Calculated properties

Formula	Space group	Case	Functional	Result
cubic CrS₂	Fd3̄m	started as R-3m	PBEsol	density of states within about 0.4 eV of the Fermi level 0.683 states/eV per atom; spin polarisation near the Fermi level 79.28 %; largest spin moment on one atom 2.190 μB
monoclinic PdNiGe₂	P2₁/c	-	PBE	density of states within about 0.4 eV of the Fermi level 0.339 states/eV per atom